optB88-vdW//rev-vdW-DF2 predicts that the reaction MoH2Cp2(g) + NH3(g) → MoN(s) + 25/6 C2H2(g) + 5/3 CH4(g) (remark: this method missed its lab check, putting depositions too far uphill) has a reaction energy (electronic) of 6.30 eV, a free energy of reaction, ΔGr, at 200 °C and a partial pressure of 1 bar for each gas of 2.93 eV, a free energy of reaction, ΔGr, at 300 °C and a partial pressure of 1 bar for each gas of 2.29 eV and a free energy of reaction, ΔGr, at 400 °C and a partial pressure of 1 bar for each gas of 1.66 eV.

DFT-HSE06 gives In on Ga's site next to Zn on Ga's site in beta-Ga2O3 (C2/m) (charge 0, spin 1/2, on the Ga site with 4 O at a mean 1.84 Å and the Ga site with 6 O at a mean 2.00 Å, about Cs symmetry) a total spin-up minus spin-down population of the Ga atoms of -0.02 electrons, a total spin-up minus spin-down population of the In atoms of 0.00 electrons, a total spin-up minus spin-down population of the O atoms of 1.00 electrons and a total spin-up minus spin-down population of the Zn atoms of 0.02 electrons.

r2SCAN+rVV10 gives the etch step XeF2(g) → 2 F (each on 1 In) + Xe (near the surface, with no covalent bond to it) (XeF2 breaking its Xe-F bond) on clean InP(110) (surface area of 1.47 nm² per cell) a net Bader charge on the reacting In atom at the saddle point of 1.11 e, a net Bader charge on the reacting Xe atom at the saddle point of 0.83 e and a net Bader charge on the reacting F atom at the saddle point of -0.72 e.

r2SCAN+rVV10//rev-vdW-DF2 predicts that breakdown of Ir(CH2CHCH2)(CO)2 already adsorbed on iridium (100) into Ir(CO)2* and CH2CHCH2* (remark: the same calculation in rev-vdW-DF2 missed its lab check) has a forward barrier Ea,fwd, referenced to the adsorbed reactant of 0.05 eV.

PBEsol on HSE06 geometries gives Ga on As's site next to a vacancy of As in zinc-blende GaAs (F-43m) (charge +2, spin 1/2, about Cs symmetry) (remark: probably depends on the cell's size) a total spin-up minus spin-down population of the As atoms of 0.50 electrons and a total spin-up minus spin-down population of the Ga atoms of 0.50 electrons.

HSE06 on r2SCAN geometries predicts that a Zn atom (bonded to 4 O; 3.46 Å from the defect) at interstitial H (charge +1; as a hydroxyl; nearest metals In at 2.5 Å, In at 2.6 Å, In at 2.8 Å, In at 2.9 Å and Ga at 3.1 Å) in amorphous indium gallium zinc oxide with an atomic ratio of In:Ga:Zn = 2:3:1 (remark: such values missed their lab check; a learned potential made the glass) has a ⁶⁷Zn quadrupolar coupling constant C_Q of -34.3 MHz.

r2SCAN+rVV10 gives a gain peak (mostly the C-O stretch of CO bonded to Ru; the higher in wavenumber of 2 such) in the infrared difference spectrum (after less before, reacting groups only, field normal to the surface, 20 cm-1 line width) of the step Ru(chd)(CO)3 → Ru(chd)(CO)2* + CO (chd = 1,3-cyclohexadiene) on α-cristobalite SiO2(101) surface with 4.9 single silanol groups per nm² (in-plane cell area of 1.6 nm²) (remark: such values missed their lab check in r2SCAN+rVV10; the product may have lower forms) an ω_harm of 1998 cm-1.

DFT-r2SCAN gives an O atom (neighbours In at 2.10 Å (which has 6 O), In at 2.22 Å (4 O), In at 2.32 Å (6 O), In at 2.36 Å (6 O); 2.91 Å from the defect) at an O vacancy with one H 2.4 Å away (charge 0; as H on metal; the missing O was bonded to 1 In and 2 Ga; the metals nearest to the vacant site are In at 1.8 Å, In at 2.4 Å, Ga at 2.6 Å, Zn at 3.0 Å and Ga at 3.5 Å) in amorphous indium gallium zinc oxide with an atomic ratio of In:Ga:Zn = 2:1:1 (remark: a learned potential made the glass; this form is never the stable one in HSE06) a s-channel spin population in the atom's projector augmented-wave sphere of 0.008 electrons and an α minus β p-electron population in the atom's PAW sphere of 0.120 electrons.

DFT-r2SCAN predicts that the Fe_N defect in HfN (No. 225) has a q_Bader(Fe) of -2.05 e, a Fe magnetic moment of 0 μB, a relaxation volume of 11.1 Å^3 and a minimum Fe-Hf distance of 2.31 Å.

RPBE ΔSCF on r2SCAN+rVV10 geometries gives a C atom (bonded to O and 2 C, and to Pt of the surface) of intact adsorbed acetylacetone (enol) on Pt(111) (clean surface) (θ = 0.94 nm⁻²) (remark: not checked against measurements) a core-level C 1s binding-energy shift (relative to C bonded to O and 2 C in gaseous Hacac, 1.25, 1.43 and 1.50 Å from its heavy neighbours, after adding the adsorbate-free surface's work function) of -1.78 eV.

DFT-PBEsol predicts that the band of the bend of SiH bonded to three Si (4 modes per cell) beside the reacting site before the step Ge2H6(g) → GeH3* + GeH3* (at two bonded surface atoms (bare Si and bare Ge)) on otherwise hydrogen-covered silicon (110) face (in-plane cell area of 1.3 nm²) (remark: not checked against measurements; rough, from few k-points) has an IR intensity per cell summed over both in-plane directions of 1100 km/mol.

LAK on r2SCAN geometries gives an In atom (bonded to 5 O; 2.55 Å from the defect) at interstitial H (charge -1; as a hydroxyl; nearest metals Ga at 2.4 Å, In at 2.5 Å, In at 2.6 Å, Ga at 2.6 Å and Ga at 2.8 Å) in amorphous oxide of In and Ga in the atomic ratio 1:1 (remark: such values missed their lab check, which had only other elements; a learned potential made the glass; it may ionize in a larger cell; metals trap two of the electrons, and in HSE06 such forms are almost never as stable as charge +1; includes a lasting rearrangement of the glass) a C_Q (e²qQ/h) of ¹¹⁵In of 279 MHz.